Computed values

* Fe2Ni9Pd [P4/mmm]: DFT-r2SCAN formation energy -0.07 eV per atom
* Sr2CrO5 [C2/m]: DFT-r2SCAN formation energy -2.60 eV per atom
* TiUBiO6 [P-31c, No. 163]: r2SCAN+U formation energy -2.80 eV per atom
* Sc4MgNi5 [P4/mmm]: DFT-r2SCAN formation energy -0.40 eV per atom
* Ca5MnO6 [C2/m]: r2SCAN+U formation energy -3.06 eV per atom
* GdCu4Al8 [I4/mmm]: DFT-r2SCAN formation energy -0.34 eV per atom
* (C12H14N2)Br2 [P-1, No. 2]: r2SCAN+rVV10 formation energy -0.09 eV per atom
* CuMgO2 [P21/m]: DFT-r2SCAN formation energy -1.80 eV per atom
* IrY5Te4 [I4/mmm, No. 139]: r2SCAN+rVV10 formation energy -1.41 eV per atom
* C17H15FO3S [P-1, No. 2]: r2SCAN+rVV10 formation energy -0.21 eV per atom
* Al2ZnCuSc4 [R-3m, No. 166]: DFT-r2SCAN formation energy -0.40 eV per atom
* MnGeOTe [P2_1/m, No. 11]: DFT-r2SCAN formation energy -0.76 eV per atom
* CeScI4 [P2/m]: r2SCAN+rVV10 formation energy -1.38 eV per atom
* Fe4YCa2SbO12 [P-1, No. 2]: r2SCAN+U formation energy -2.38 eV per atom
* Sc6P5 [C2/m, No. 12]: DFT-r2SCAN formation energy -1.55 eV per atom
* NiCuKSe3 [P2_1/m, No. 11]: DFT-r2SCAN formation energy -0.55 eV per atom
* L12 AuPd3 [Pm-3m, No. 221]: DFT-r2SCAN formation energy -0.06 eV per atom
* OsOCl3 [P42/mnm]: r2SCAN+rVV10 formation energy -0.82 eV per atom
* AgSc3 [Imma, No. 74]: DFT-r2SCAN formation energy -0.13 eV per atom
* Rh4MnTi3 [P4/mmm, No. 123]: DFT-r2SCAN formation energy -0.76 eV per atom
* Ca2Tl2N [P-3m1]: DFT-r2SCAN formation energy -0.67 eV per atom
* Cu2CaO3 [Cmmm, No. 65]: DFT-r2SCAN formation energy -1.56 eV per atom
* Sn3AlAu4Sr2 [P-4m2, No. 115]: DFT-r2SCAN formation energy -0.60 eV per atom
* Au2AgCa [P4/mmm, No. 123]: DFT-r2SCAN formation energy -0.49 eV per atom
* ZnAgIrMg [F-43m, No. 216]: DFT-r2SCAN formation energy -0.21 eV per atom
* InCu2LaGe [P4/nmm, No. 129]: DFT-r2SCAN formation energy -0.54 eV per atom
* MoV4Hf [F-43m, No. 216]: DFT-r2SCAN formation energy -0.02 eV per atom
* NiSrAs [I4_1md, No. 109]: DFT-r2SCAN formation energy -0.84 eV per atom
* Zn2Au2Sc3 [Cmmm, No. 65]: DFT-r2SCAN formation energy -0.57 eV per atom
* MgAg2F4 [I4/mmm, No. 139]: DFT-r2SCAN formation energy -2.28 eV per atom
* Zn4Ag5Cu2 [C2/m, No. 12]: DFT-r2SCAN formation energy 0.00 eV per atom
* Pt2IrRh [I-4m2, No. 119]: DFT-r2SCAN formation energy 0.02 eV per atom